Calculated properties

Ta4V5 (P-3m1) by DFT-r2SCAN => atomic volume 15.4 Å3/atom
Sb2STe2 (Cm), at 1.5 GPa by DFT (LDA) => atomic volume 26.6 Å3/atom